Computed values

NH2(ad) on an Ir(111) slab preloaded with 1.2 C5H4Et groups per nm², slab area 1.61 × 10⁻¹⁴ cm² per cell
functional: rev-vdW-DF2
shortest N–Ir bond length between adsorbate and surface: 2.10 Å
internal N-H bond length of the adsorbate: 1.02 Å